Computed values

| crystal | space group | system | method | remark | E − E$_{ref}$ (no ZPE, ref. = most stable site in r2SCAN, with I adjacent to 6 Ni + 6 Al and host Al moved off-lattice) [eV] |
|---|---|---|---|---|---|
| Ni$_2$Al$_3$ | No. 164 | interstitial iodine atom (I$_{i}$), another low-energy site, I coordinated by 6 Al and 4 Ni, host Al and Ni displaced off the lattice sites, 0.71 Å from the nearest ideal Al site | r²SCAN | not checked against measurements; the lowest interstitial has a host atom off its site, which may take a high barrier to reach | 0.20 |